Crystal, Space group, System, Functional, Remark, Result
Ba2TiSnO6, "P4/mmm, tetragonal", +2% uniaxial strain along [001], GGA-PBEsol, doubtful, harmonic mean of the directional hole effective masses 1.102 m0
MgZnO2, Cm, +2% biaxial strain in the (100) plane, GGA-PBEsol, -, harmonic mean of the directional hole effective masses 0.944 m0; energy difference ΔE with respect to the unstrained lattice 5.249 meV per atom; mean in-plane stress (negative in compression) 3.406 GPa
CuAgAl2Se4, I-4, -1% biaxial strain in the (001) plane, GGA-PBEsol, -, harmonic mean of the directional hole effective masses 0.342 m0; energy difference ΔE with respect to the unstrained lattice 0.996 meV per atom; mean in-plane stress (negative in compression) -0.686 GPa
Bi2VSbO8, "I-4, tetragonal", on the lattice of Bi2VAsO8, GGA-PBE, -, harmonic mean of the directional hole effective masses 1.220 m0
Ba2ZrTiO6, "P4/mmm, tetragonal", -, LDA, doubtful, harmonic mean of the directional hole effective masses 1.274 m0
SnWS5, C2, +4.5% shear strain between [010] and [100], GGA-PBE, "doubtful: the cells may differ in a second way, such as a distortion that only some of them made, so their differences needn't come from the stated change", harmonic mean of the directional hole effective masses 0.951 m0
K2LiSb, "Cmcm, orthorhombic", -, WC, -, harmonic mean of the directional hole effective masses 1.508 m0
anti-CdCl2-type Cs2O, R-3m, -1.5% biaxial strain in the (0001) plane, revPBE+D3(BJ), -, harmonic mean of the directional hole effective masses 2.362 m0; energy difference ΔE with respect to the unstrained lattice 1.532 meV per atom; mean in-plane stress (negative in compression) -0.507 GPa